Br3IPdRb2 (Amm2, no. 38) was studied in r2SCAN+rVV10 shifted to the HSE06 gap, where its calculated absorption threshold measured from the band-gap energy equals 0.80 eV, its E_onset (direct absorption, α = 10/μm) equals 3.27 eV, its optical absorption coefficient for vertical transitions at a wavelength of 589 nm equals 0.00 per μm and its ideal solar cell efficiency for a 0.5 μm thick absorber with direct absorption only equals 4.5 %.
Within r2SCAN+U, Ni9O10Zn (P-1, no. 2) is found to have a mean Bader charge on zinc atoms of 1.35 e, a mean Bader charge on nickel atoms of 1.29 e and a mean Bader charge on oxygen atoms of -1.30 e.
Cd2NiO6Te (P2_1/c, no. 14) was studied in r2SCAN+U, where its 4d-projected electron count per Cd site in the occupied bands equals 9.9, its band center ε_4d − E_VBM of occupied Cd states equals -6.37 eV, its 3d-projected electron count per Ni site in the occupied bands equals 8.2, its band center ε_3d − E_VBM of occupied Ni states equals -2.60 eV, its 5s-projected electron count per Te site in the occupied bands equals 0.7 and its band center ε_5s − E_VBM of occupied Te states equals -9.70 eV.
Al3LiN4Sr (P-1, no. 2) was studied in r2SCAN shifted to the HSE06 gap, where its refractive index (589 nm, 37° from c) equals 2.10, its RI at 589 nm (almost normal to the bc plane) equals 2.15 and its refractive index n at 44° from [010] (λ = 589 nm) equals 2.15.
Within r2SCAN meta-GGA, In8Ni4Y (I4/mmm, no. 139) is found to have a density of states at the Fermi energy of 0.38 per eV per atom.
Within r2SCAN meta-GGA, Ca2Au3Ga (Cm) is found to have an Im ε_inter at ħω = 0.5 eV of 92, an Im ε_inter at ħω = 0.75 eV of 53, an Im ε_inter at ħω = 1 eV of 34, an Im ε_inter at ħω = 1.25 eV of 22, an Im ε_inter at ħω = 1.5 eV of 16 and an Im ε_inter at ħω = 2 eV of 12.
Within r2SCAN meta-GGA, NiP2Sr2 (C2/m, no. 12) is found to have a nickel electric field gradient (Vzz) of -3.98 ×10²¹ V/m², an EFG asymmetry parameter η at the Ni site of 0.08, a magnitude of e²qQ/h at the Ni site of 15.6 MHz and a highest nuclear quadrupole resonance frequency of nickel of 7.79 MHz.
Within r2SCAN meta-GGA, Al4Mn2Sc5 (Pbam, no. 55) is found to have a magnetic moment of 0.55 μ_B/atom.